Calculated properties

Calculations on the PtSnS (100) surface in Pca2₁ (15.3-Å-thick slab) with HSE06 yield a calculated lowest direct bandgap of 0.507 eV.